Computed values

With HSE06, we obtain for the Au1 C2 Cs1(110) surface in P4/mmm (d_slab = 16.7 Å) a mean distance to the nearest neighbour of 1.971 Å, a distance between the film's outermost nuclei of 13.61 Å and a shortest distance between two atoms of 1.235 Å.
With r²SCAN, we obtain for the (001) surface of Sr2LaF8 in Immm (6.1 Å film) a mean distance to the nearest neighbour of 2.409 Å, a distance between the film's outermost nuclei of 4.008 Å and a shortest distance between two atoms of 2.347 Å.
Calculations on the (110) surface of TaW2Mo in Fm-3m (6.7 Å film) with r²SCAN yield a mean distance to the nearest neighbour of 2.706 Å, a distance between the film's outermost nuclei of 4.560 Å and a shortest distance between two atoms of 2.689 Å.
With r²SCAN, we obtain for the (110) surface of RhPd5 in P4/mmm (5.8 Å film) a mean distance to the nearest neighbour of 2.690 Å, a distance between the film's outermost nuclei of 3.922 Å and a shortest distance between two atoms of 2.627 Å.
With PBEsol, we obtain for a slab cut parallel to the (110) plane of Ru1 V1 (~8 Å thick, outermost Ru replaced by Fe) (remark: doubtful) a mean distance to the nearest neighbour of 2.416 Å, a height between the outermost atoms of 6.250 Å and a distance from a replaced site to the nearest atom of the rest of the film of 2.271 Å.
Calculations on the Co1 W2(100) surface in I4/mcm (d_slab = 11.8 Å) with r²SCAN yield a mean distance to the nearest neighbour of 2.460 Å, a distance between the film's outermost nuclei of 10.29 Å and a shortest distance between two atoms of 2.373 Å.
Calculations on a (110) film of La2Ti2O7 (about 12 Å thick (on the ordered crystal's own axes), with S for the outermost O) with PBEsol yield a mean distance to the nearest neighbour of 1.931 Å, a height between the outermost atoms of 11.46 Å and a distance from a replaced site to the nearest atom of the rest of the film of 2.296 Å.
Calculations on the As2 B2 Ga1 Sb1(100) surface in Imm2 (d_slab = 7.1 Å) with r²SCAN yield a mean distance to the nearest neighbour of 2.157 Å, a distance between the film's outermost nuclei of 6.232 Å and a shortest distance between two atoms of 2.031 Å.
Calculations on the Al1 Ru6 Ti5(001) surface in Immm (d_slab = 12.9 Å) with r²SCAN yield a mean distance to the nearest neighbour of 2.573 Å, a distance between the film's outermost nuclei of 10.81 Å and a shortest distance between two atoms of 2.514 Å.
With r²SCAN, we obtain for the Nb1 Ni2 Rh1(001) surface in Pmmn (d_slab = 13.8 Å) a mean distance to the nearest neighbour of 2.563 Å, a distance between the film's outermost nuclei of 12.05 Å and a shortest distance between two atoms of 2.521 Å.
With r²SCAN, we obtain for the Au1 In3 Zr4(110) surface in P4/mmm (d_slab = 4.4 Å) a mean distance to the nearest neighbour of 3.008 Å, a distance between the film's outermost nuclei of 2.327 Å and a shortest distance between two atoms of 2.828 Å.
Calculations on the (010) surface of FeBi2F8 in C2/m (11.0 Å film) with HSE06 yield a mean distance to the nearest neighbour of 2.123 Å, a distance between the film's outermost nuclei of 9.908 Å and a shortest distance between two atoms of 1.978 Å.
Calculations on the (010) surface of CaLa2Ni4Ga2 in C2/m (4.1 Å film) with r²SCAN yield a mean distance to the nearest neighbour of 2.472 Å, a distance between the film's outermost nuclei of 2.870 Å and a shortest distance between two atoms of 2.340 Å.
With HSE06, we obtain for the (11-20) surface of Sc2CSe in R3m (5.6 Å film) a mean distance to the nearest neighbour of 2.213 Å, a distance between the film's outermost nuclei of 4.313 Å and a shortest distance between two atoms of 2.016 Å.
With r²SCAN, we obtain for the Cr8 V1(100) surface in I4/mmm (d_slab = 8.5 Å) a mean distance to the nearest neighbour of 2.350 Å and a distance between the film's outermost nuclei of 7.113 Å.
Calculations on the (101) surface of La3V2N6 in I4/mmm (7.6 Å film) with r²SCAN yield a mean distance to the nearest neighbour of 2.019 Å, a distance between the film's outermost nuclei of 7.194 Å and a shortest distance between two atoms of 1.758 Å.